We ran WC on monoclinic Nb1 Ta4 V2 in P2₁/m, #11 (remark: doubtful: it includes the strain energy of another functional's geometry) and found that its mixing energy relative to Ta₄Nb₃ and Ta₄V₃ in the R3̄m structure is 10.25 meV/atom.